| Formula | Space group | Case | Theory | Remark | Result |
|---|---|---|---|---|---|
| Cu7GaAl4 | P-1 | (001) surface, 19.0 Å film | PET-OMat-S (machine-learned potential) | - | surface energy σ 0.98 J m⁻² |
| (010)-oriented monoclinic Cs$_2$SiH$_2$F$_4$ surface | C2/m, #12 | 11.8 Å film | r²SCAN | - | surface energy σ 0.39 J m⁻² |
| BaRu2BP | I4mm | (100) surface, 6.0 Å film | PBEsol | - | average distance from each atom to its closest neighbor 2.358 angstrom; separation of the film's two opposite outermost atomic planes 4.396 angstrom; shortest interatomic distance 2.024 angstrom |
| trigonal RbLiGeF$_6$ | P312, #149 | - | LDA | - | G$_{VRH}$ 16.51 GPa; Hill-averaged Young's modulus 43.30 GPa; C11 60.94 GPa; C12 28.13 GPa; C13 26.74 GPa |
| (11$\bar{2}$0)-oriented hexagonal Li$_2$Ba$_2$SbBi surface | P$\bar{6}$m2, #187 | 9.8 Å film | r²SCAN+D4 | - | EA 2.25 eV |
| monoclinic Cd$_4$HgS$_2$Te$_3$ | Cm, #8 | - | Stillinger-Weber (force field) | - | volume per atom 30.0 Å^3/atom |
| tetragonal NbIr$_5$Ga$_4$ | P4/mmm, #123 | - | HSE06 | doubtful: it includes the strain energy of another functional's geometry | ΔE$_f$ -0.64 eV atom⁻¹ |
| tetragonal FeIr$_3$Rh$_{12}$ | P4/mmm, #123 | Ag substituting for Rh (site 1 of 5), 4.17% Ag | r²SCAN | - | a-axis lattice constant 3.818 angstrom; c-axis lattice parameter 15.20 angstrom; average nearest-neighbor distance at the 12-coordinate dopant site 2.717 angstrom; change in average atomic volume 0.731 % |
| Pd7Cu2 | P-31m | Zn substituting for Cu, 25% Zn | PBEsol | - | N(E) within ~0.4 eV of E$_F$ 1.177 states/eV per atom |
| (100)-oriented tetragonal SrNiSi$_3$ surface | I4mm, #107 | 10.4 Å film | r²SCAN | - | work function φ 3.69 eV |
| hexagonal MgTi$_4$InC$_2$ | P$\bar{6}$m2, #187 | - | r²SCAN | - | a-axis lattice constant 3.114 angstrom; c-axis lattice parameter 14.55 angstrom |
| hexagonal Li$_6$AsSb | P$\bar{6}$m2, #187 | neutral interstitial O, 24-atom cell, from the pure elements | PBEsol | - | E$_f$ -2.59 eV |